We ran PET-MAD-S 1.6+D3(BJ) (machine-learned potential) on Mg2SiTe4 in I-42m and found that its ΔE_f is -0.60 eV per atom.

We ran optB88-vdW on BaCaLa2Ir in P4/mmm and found that its ΔE_f is -0.33 eV per atom.

We ran DFT-HSE06 on monoclinic ordered Ga0.25Al0.25In0.5Sb in Cm, No. 8 and found that its ΔE_f is -0.24 eV per atom.

When trigonal MgSn2Te3 in P-3m1, No. 164 is calculated with DFT-r2SCAN, the ΔE_f is -0.48 eV per atom.

We ran r2SCAN+SOC on rhombohedral SrPtZn2 in R3m, No. 160 and found that its ΔE_f is -0.60 eV per atom.

We ran WC on CsRbK2Cl4 in P2/m and found that its ΔE_f is -2.27 eV per atom.

When Mg5ZnTe3Se3 in R3 is calculated with PET-OMat-S+D3(BJ) (machine-learned potential), the ΔE_f is -0.92 eV per atom.

We ran DFT-r2SCAN on orthorhombic ordered Ga0.75Al0.25P0.5Sb0.5 in Cmm2, No. 35 and found that its ΔE_f is -0.33 eV per atom.

We ran DFT (LDA) on monoclinic Ba2LaTaO6 in C2/m, No. 12 and found that its ΔE_f is -3.50 eV per atom.

When Pb2HgSTe2 in Imm2 is calculated with DFT-HSE06, the ΔE_f is -0.28 eV per atom.

When tetragonal MoRh2Al3 in P4/mmm, No. 123 is calculated with DFT-r2SCAN, the ΔE_f is -0.78 eV per atom.

We ran DFT-PBEsol on Sn3SiGe3C3 in Cm and found that its ΔE_f is 0.54 eV per atom.

We ran r2SCAN+D3(BJ)-ATM on orthorhombic TiIrCu in Cmcm, No. 63 and found that its ΔE_f is -0.53 eV per atom.

We ran DFT-PBEsol on cubic LiScAuAl in F-43m, No. 216 and found that its ΔE_f is -0.69 eV per atom.

When ZrSnTe in P4/nmm is calculated with DFT-HSE06 (remark: doubtful: it includes the strain energy of another functional's geometry), the ΔE_f is -0.82 eV per atom.

When tetragonal LaTaNbRu3 in I4/mmm, No. 139 is calculated with DFT-PBEsol, the ΔE_f is -0.25 eV per atom.

When tetragonal Hf3NbC4 in P4/mmm, No. 123 is calculated with SCAN, the ΔE_f is -0.99 eV per atom.

When Ta2W3Ru2 in R-3m is calculated with DFT-r2SCAN, the ΔE_f is -0.05 eV per atom.

When hexagonal SrPd2Al in P63/mmc, No. 194 is calculated with DFT-PBEsol, the ΔE_f is -0.73 eV per atom.

We ran DFT-PBEsol on orthorhombic RbNa2AgSO in Pmn21, No. 31 and found that its ΔE_f is -0.90 eV per atom.

We ran BLYP on trigonal Pt2Zn2Ga in P-3m1, No. 164 (remark: doubtful: it relaxed to a cell whose proportions differ from the given one's by over 8%) and found that its ΔE_f is -0.50 eV per atom.

We ran DFT (LDA) on tetragonal ordered PbSe0.25Te0.75 in P4/mmm, No. 123 and found that its ΔE_f is -0.38 eV per atom.

We ran DFT-r2SCAN on monoclinic CrMo2Rh6Pt3 in C2/m, No. 12 and found that its ΔE_f is -0.25 eV per atom.

We ran PET-OMat-S (machine-learned potential) on Ga4BAs3Sb2 in R3m and found that its ΔE_f is 0.00 eV per atom.